[GGA-PBEsol] strontium silicide Sr₃Si₅ (#157): density of states within about 0.4 eV of the Fermi energy = 0.319 states/eV per atom
[LDA] AlPS2Se2 (P222), neutral Al vacancy (next to 4 S), 24-atom cell: net spin magnetic moment per cell = 1 μ_B, highest spin magnetic moment among all atomic sites = 0.463 μ_B
[r²SCAN+SOC] Nb-Ru-Pt compound Nb₁₄RuPt (#65): density of states within about 0.4 eV of the Fermi energy = 0.909 states/eV per atom
[GGA-PBEsol] In₅NP₄ (#160) (remark: without LO-TO splitting): highest optical phonon frequency at Γ = 494 cm⁻¹
[r²SCAN+rVV10] VMnP₂O₈F₂ (#2), neutral vacancy on the O sublattice (site 1 of 4), simulation box of 28 atoms: computed width of the largest electronic gap close to E_F = 0.804 eV, computed ε(lowest unoccupied) − ε(highest occupied) = 0.804 eV
[WC] rubidium chromium hydride Rb₂CrH₅ (#123) (remark: not the ground state): highest spin magnetic moment among all atomic sites = 2.698 μ_B
[AM05] Ta-Pt compound TaPt (#51), (1 1 0) surface plane, 9.5 Å thick layer: electron work function = 4.07 eV
[GGA-PBEsol] zirconium vanadium nitride ZrVN₂ (#141), substitutional Co on the vanadium site, substituted fraction x = 1/8 (remark: not the ground state; doubtful): density of states within about 0.4 eV of the Fermi energy = 0.586 states/eV per atom, spin polarization near the Fermi level = -10.08 %, net spin magnetic moment per cell = 1.961 μ_B, highest spin magnetic moment among all atomic sites = 1.943 μ_B